formula; case; method; remark; C_Q (e²qQ/h) of ⁶⁷Zn [MHz]; ηQ
a-InGaZnO4 obtained at a quenching rate of 270 K ps⁻¹; "Zn atom (bonded to 5 O; 3.46 Å from the defect) at an O vacancy holding one H (charge +1; as H on metal; the missing O was bonded to 2 In and 2 Zn; nearest metals Zn at 2.0 Å, Zn at 2.0 Å, In at 2.1 Å, Zn at 3.2 Å and Ga at 3.3 Å)"; r2SCAN; "such values missed their lab check; a learned potential made the glass; includes a lasting rearrangement of the glass"; -15.9; 0.66